Computed values

Crystal & Case & Method & Remark & Isotropic hyperfine constant A$_{iso}$ of ¹¹⁵In [MHz] & ¹¹⁵In A-tensor principal value (smallest by absolute value) [MHz] & Principal ¹¹⁵In hyperfine coupling constant of intermediate magnitude [MHz] & Principal value of A(¹¹⁵In) with the largest magnitude [MHz] \\
\hline
InGaZnO$_{4}$ (amorphous, low density, 4.75 g/cm³) & In atom (neighbours O at 2.05, 2.12, 2.16 and 2.24 Å; nearest metal Ga at 2.98 Å; 1.83 Å from the defect) with the most spin in its sphere at an O vacancy (charge +1; the missing O was bonded to 3 In; nearest metals In at 1.8 Å, In at 2.0 Å, In at 2.2 Å, Zn at 3.2 Å and Zn at 3.4 Å) & HSE06 on r2SCAN geometries & not checked against measurements; a learned potential made the glass; this method's Ga and In couplings were 30 to 70% too small in two measured radicals; the isotropic part lacks core polarization; this form is never the stable one in HSE06 & 2495 & 2409 & 2412 & 2665 \\